First-principles data

* intermetallic SrMg2Ga2 (I4/mmm): r2SCAN g(EF) 0.42 per eV per atom